Computed values

r2SCAN+rVV10 gives α-polonium a bandgap calculated with spin–orbit coupling (SOC) of 0.00 eV. As measured, it has a band gap of 0 eV (metallic, no gap).

r2SCAN with HSE06 band edges predicts that C replacing N (C_{N}) in YAl7N8 in #8 (position 2a, x/a = 0.7, y/b = 0, z/c = 0.01) (remark: further charges may be stable) has a no-phonon line energy for electron trapping by the defect in charge state 0 of 3.15 eV, a lattice reorganization energy λ (e⁻ capture, initial q = 0) of 0.79 eV, an avg. phonon energy (e⁻ capture at q = 0) of 70 meV, a lower bound to the Huang-Rhys S factor for electron capture at a centre in charge state 0 of 11.2, a classical energy barrier to non-radiative electron capture by the defect in charge state 0 of 1.78 eV and a peak photon energy emitted if electron capture by the 0 charge state is radiative of 2.36 eV.

r2SCAN+rVV10 gives Ag3SeI in #4 a formation energy of -0.2 eV per atom.

r2SCAN+rVV10 with HSE06 band edges gives a Cd monovacancy (V_{Cd}) in CsErCdTe3 in #63 (remark: 4f levels left out) an ε(-/2-) − Ev of 0.77 eV and an Ec − ε(-/2-) of 1.43 eV.

r2SCAN+rVV10 gives germanium phosphide in #164 a nearest-neighbour Ge–P distance of 2.34 angstrom.

r2SCAN with HSE06 band edges gives C on O's site in alpha-Sr3(PO4)2 in R-3m (site 6c at 0 0 0.33, in the growth that favours it most) (remark: further charges may be stable) a defect formation enthalpy with the Fermi energy at midgap of 3.89 eV.

r2SCAN gives the (111) surface of Sc3SnB in Pm-3m (ending in half a plane of B over Sc3Sn) a scalar surface stress ½ Tr f (positive if tensile) of 0.8 N/m.

r2SCAN with HSE06 band edges gives Fe on Sc's site in SrCuScS3 in Cmcm (remark: further charges may be stable) an acceptor ionization energy (0/-) of 0.87 eV and an Ec − ε(0/-) of 1.02 eV.

r2SCAN with HSE06 band edges predicts that Nb replacing Ta (Nb_{Ta}) in tantala in #8 (position 2a, x/a = 0.48, y/b = 0, z/c = 0.45) (remark: further charges may be stable) has a no. of unpaired electrons for defect charge 0 of 0.00 and a no. of unpaired electrons for defect charge -1 of 1.

r2SCAN gives Sr2Hf3O8(100) in #12 (terminated by Sr over 4 O) a surface formation energy of 0.8 J m⁻².

r2SCAN predicts that the (100) surface of MnGaGe in P4/nmm (ending in MnGaGe over MnGaGe) has a scalar surface stress ½ Tr f (positive if tensile) of 1.0 N/m.

r2SCAN with HSE06 band edges predicts that Sb replacing Sn (Sb_{Sn}) in Ba2Sn3O8 in #12 (position 2a, x/a = 0, y/b = 0, z/c = 0) (remark: further charges may be stable) has a no. of unpaired electrons for defect charge +1 of 0.00 and a no. of unpaired electrons for defect charge 0 of 1.